First-principles data

[HSEsol] GaInSb2 (P3m1), (11-20) surface, 9.1 Å film: calculated band gap = 1.4 eV [measured: bulk Ga0.5In0.5Sb (alloy, F-43m): band gap = 0.34 eV]
[MACE-MPA-0 (machine-learned potential)] Ta5NbN3 (Cm): formation energy = -0.9 eV/atom
[DFT (r2SCAN)] YScAlN3 (P3m1), (11-20) surface, 9.5 Å film: ionization potential = 3.2 eV
[DFT (r2SCAN)] AgFe (No. 123) (remark: doubtful: it includes the strain energy of another functional's geometry): energy of mixing from Ag and Fe in the Fm-3m structure = 13.13 meV/atom
[DFT (PBE)] C2TaV, (11-20) surface slab, slab thickness ca. 9 Å, Miller indices {110} in the underlying cubic lattice, W substitution at the outermost V positions: density of states within about 0.2 eV of the Fermi level = 0.449 states/eV per atom
[WC] MnZn(110) surface (No. 221), d_slab = 8.3 Å (remark: doubtful: it includes the strain energy of another functional's geometry): surface energy = 1.9 J/m2
[PET-MAD-S 1.6 (machine-learned potential)] C2SiTa (No. 156), bismuth atom occupying a silicon lattice site, 1-in-9 replacement: substitution energy = 3.7 eV
[hybrid DFT (HSE06)] β-MoSi2(0001) surface, d_slab = 6.6 Å: work function = 4.2 eV [measured: MoSi2 (I4/mmm): work function = 4.5 eV]
[HSE03] hexagonal Na3P(0001) surface, d_slab = 13.3 Å: calculated smallest direct gap = 0.861 eV
[DFT (r2SCAN)] GaInSeTe (No. 160), two-dimensional crystal, number of layers: 2 (remark: doubtful): electron affinity = 4.4 eV
[DFT (PBEsol)] NiSiTa(110) surface (No. 216), d_slab = 4.0 Å: work function = 4.5 eV
[WC] SSeSn (No. 186), antimony atom occupying a selenium lattice site, +1.6% biaxial strain in the (0001) plane (indexed on the ordered cell), 1 in 8: calculated gap between filled and empty levels = 0.000 eV
[PBE+D3(BJ)] AsF4N2P (No. 8), silicon atom occupying a nitrogen lattice site (site 1 of 2), 1-in-6 replacement: lattice constant a = 5.844 Å, lattice constant b = 8.714 Å, lattice constant c = 5.224 Å, mean distance from the doped site to its 2 nearest neighbours = 2.365 Å, change in volume per atom = 11.93 %
[DFT (PBEsol)] Ge3SSeTe(11-20) surface (No. 156), d_slab = 9.9 Å: ionization potential = 4.7 eV
[PET-MAD-S 1.6 (machine-learned potential)] N2SiZn (No. 160), boron atom occupying a silicon lattice site, 1-in-7 replacement: substitution energy = 1.7 eV
[GFN1-xTB (tight binding)] CoNiSi4 (No. 123): volume = 14 Å³/atom
[DFT (r2SCAN)] Ge5N8Sn (No. 6), neutral nitrogen vacancy defect (site 7 of 8), 28-atom cell, μ_i = μ_i(pure element) (remark: doubtful: it includes the strain energy of another functional's geometry): formation energy = 2.7 eV
[DFT (PBE)] NiSi2 (No. 164): density of states within about 0.2 eV of the Fermi level = 0.290 states/eV per atom, mean Fermi velocity = 9.620 10⁵ m/s
[DFT (PBE)] Al2Ba3Si2(010) surface (No. 71), d_slab = 12.8 Å: mean distance to the nearest neighbour = 2.925 Å, distance between the film's outermost nuclei = 10.33 Å, shortest distance between two atoms = 2.517 Å
[rigid-ion Morse (force field)] Ba4SiGe3O12 (P1): transverse speed of sound in a polycrystal = 1.945 km/s, elastic Debye temperature = 249.3 K
[DFT (PBE)] Ba2TiSnO6 (Pmm2), F substituting for O (site 5 of 5), 1 in 24: substitution energy = -0.5 eV
[PBE+D3(BJ)] 2H-S2Sn, two-dimensional crystal, number of layers: 3: ionization potential = 6.7 eV [measured: S2Sn (P-3m1): ionisation energy = 6.44 eV (single crystal, 300 K, slight surface contamination, possible band bending, XPS)]
[rev-vdW-DF2] C3NbTa2 (No. 71): density of states within about 0.4 eV of the Fermi level = 0.323 states/eV per atom
[r²SCAN+D4] S5Sb4Se (No. 8), two-dimensional crystal, number of layers: 2: calculated smallest direct gap = 0.521 eV